Computed values

Q: What does r²SCAN, with independent particles give for VCo7 in Fm-3m?
A: The optical constant k of the film at 365 nm is 3.81 and the n_film(365 nm) is 2.37.

Task: estimate the Boltzmann equation in r²SCAN result for ScGaO₃ in #185.
Answer: r2SCAN BTE coherent share of κ_lat at 300 K 6.24 %, anisotropy factor κ_lat(max)/κ_lat(min) at T = 300 K from the BTE with the r2SCAN meta-GGA 1.04, lattice thermal conductivity along the least conductive direction at 300 K (BTE, r2SCAN) 12.85 W/m-K, mean relative phonon linewidth at 300 K (r2SCAN) 1.7 % and average lattice thermal conductivity at 300 K from the Boltzmann transport equation with r2SCAN 13.03 W/m-K

Q: What does r²SCAN+rVV10 give for SrZrN₂ in #129?
A: The largest longitudinal-mode acousto-optic figure of merit is 3.75 10⁻¹⁵ s³/kg, the maximum Brillouin figure of merit n⁷p²/(ρv) is 73.5 10⁻⁹ m² s/kg, the pressure coefficient of the mean refractive index is 2.18 10⁻³ per GPa and the largest stress-optical coefficient is 40.7 per TPa.

Task: estimate the r²SCAN+rVV10 result for the (010) surface of Ag2HgSnTe2Se2 in C2.
Answer: surface energy per unit area 0.4 J/m²

Q: What does Boltzmann equation in PET-MAD, on a structure that the potential relaxed and DFT didn't give for AgGaTeSe in #24 (temperature: 300)?
A: The MLIP-BTE ⟨κ_lat⟩ at 300 K is 0.80 W/m-K, the phonon thermal conductivity in the direction of highest conductivity at 300 K from Boltzmann transport calculations with an ML potential is 0.90 W/m-K, the lattice contribution to the thermal conductivity at 300 K, minimized over direction (Boltzmann equation, ML interatomic potential) is 0.74 W/m-K, the ratio of maximum to minimum directional lattice thermal conductivity at 300 K from the Boltzmann transport equation with a machine learning interatomic potential is 1.23, the average isotopically pure lattice thermal conductivity at 300 K (BTE, machine-learning potential) is 0.80 W/m-K and the phonon ⟨Γ/ω⟩ at 300 K (MLIP, BTE) is 4.41 %.

Task: estimate the r2SCAN result for GaAlSe₃ in #9.
Answer: calculated density 4.39 g/cm^3, E_compound − E_competing phases 3 meV atom⁻¹ and atomization energy per atom 3.65 eV/atom

Task: estimate the r²SCAN+rVV10 result for ScSeS in #12.
Answer: calculated density 4.07 g/cm^3, E_compound − E_competing phases 116 meV atom⁻¹ and atomization energy per atom 4.99 eV/atom

Q: What does r2SCAN give for CoNiPt₂ in #123?
A: The ΔEf is -0.1 eV/atom.

Task: estimate the r2SCAN result for Zr8C3O2 in C2/m.
Answer: magnetization M 0.0 μ_B/atom

Q: What does r²SCAN+rVV10 give for HfGeO₄ in #141?
A: The ΔEf is -2.9 eV/atom.

Q: What does r2SCAN give for Pr₃Pd₂Ge₃ in #63?
A: The compression modulus is 77 GPa.

Task: estimate the phonons alone in r²SCAN, at 300 K result for YAgIn₂ in #139.
Answer: electronic mean free path ℓ at T = 300 K 11.4 nm